* film of hexagonal C (0001) on Ba3P2O8 (0001): r2SCAN+rVV10 (remark: this method failed a lab check: work of separation) work of separation W_sep 0.343 J/m2
* film of ZrRu (110) on monoclinic MoTe2 (001): r2SCAN+rVV10 work of separation W_sep 1.82 J/m2, d_min (film–substrate) 2.55 Å, contact potential difference Φ(film) − Φ(substrate) -0.437 eV
* film of YGe (001) on SrCO3 (100): r2SCAN+rVV10 (remark: this method failed a lab check: work of separation) work of separation W_sep 0.753 J/m2
* film of Ta (110) on InPS4 (100): r2SCAN+rVV10 (remark: this method failed a lab check: work of separation) work of separation W_sep 3.59 J/m2
* film of Er2O2Se (0001) on ZnO (0001)A: r2SCAN+rVV10 work of separation W_sep 2.01 J/m2, d_min (film–substrate) 1.99 Å, interface dipole potential -1.05 eV
* WN in contact with ZrO2: r²SCAN (remark: a learned potential made the glass) vacuum work function of the electrode cleaved from the insulator 4.26 eV, unrelaxed work of separation 2.48 J/m2
* film of Sn (101) on Be (0001): r2SCAN+rVV10 work of separation W_sep 1.36 J/m2, d_min (film–substrate) 2.55 Å, contact potential difference Φ(film) − Φ(substrate) -1.34 eV
* Cu(111) on TaN(10−11) (ε-TaN structure): r2SCAN+rVV10 work of separation W_sep 2.81 J/m2, work of adhesion (capped at twice the metal surface energy) 2.81 J/m2, wetting angle θ 59.0 °, equilibrium interfacial distance d_0 1.59 Å
* Ta0.7B0.3O2.2/GaN gate stack: r²SCAN (remark: a learned potential made the glass) insulator density 5.85 g/cm³, ε_inf (insulator) 3.50
* RbSmSe2 (10-14)/Ge (100): r2SCAN+rVV10 with HSE06 band edges (remark: 4f levels left out) band offset VBM(film) − VBM(substrate) -1.59 eV, band offset CBM(film) − CBM(substrate) 0.255 eV
* film of tetragonal GeO2 (100) on LuNbO4 (010): r2SCAN+rVV10 work of separation W_sep 0.238 J/m2, d_min (film–substrate) 2.66 Å, interface dipole potential -0.0418 eV
* P63/mmc NbSe2(0001) on Pmc21 AlGaN2(010) [wurtzite (10-10)]: r2SCAN+rVV10 (remark: this method failed a lab check: work of separation) work of separation W_sep 0.659 J/m2
* ScOBr/Mo0.25W0.75S2 heterobilayer: r2SCAN+rVV10 with HSE06 band edges (remark: this method failed a lab check: barrier for holes) band offset VBM(bottom layer) − VBM(top layer) 2.15 eV
* P212121 Rb2S5(001) on P-3m1 BaMg2Bi2(10-11): r2SCAN+rVV10 with HSE06 band edges band offset VBM(film) − VBM(substrate) -2.47 eV, band offset CBM(film) − CBM(substrate) -0.283 eV
* film of TiAl3 (112) on GaP (110): r2SCAN+rVV10 (remark: this method failed a lab check: work of separation) work of separation W_sep 1.70 J/m2
* Ni3Sn4 (001)/PdSe2 (001) stack: r2SCAN+rVV10 with HSE06 band edges (remark: this method failed a lab check: a barrier's change between two metals on one substrate) hole barrier height 0.332 eV